Simulation summary

compound; space group; system; method; result
Ag2ZnAsS4; I-4; neutral silver vacancy (VAg) (site 1 of 2), 32-atom supercell; HSE06; N(E) within ~0.4 eV of EF 0.289 states/eV per atom
Na2TiO3(001) slab; C2/c; 5.0 Å thick layer; PBEsol+U; CBM depth below vacuum 0.79 eV